formula  case  method  min. N-H bond distance [Å]  maximum N–H bond length [Å]  N–Si bond length [Å]  surface–adsorbate N–In bond length [Å]  shortest H···N distance as hydrogen-bond donor [Å]
β-Si3N4(0001) (6.0 NH2/nm², 6.0 NH/nm²)  surface N atom (bonded to 2 H and Si, and to In of the adsorbate; donating 2 H bonds to N; 0.1 Å below the adsorbate-free surface's top heavy atom) beside intact adsorbed InCl3, adsorbate coverage of 0.67 per nm²  r2SCAN+rVV10  1.02  1.04  1.79  2.18  1.85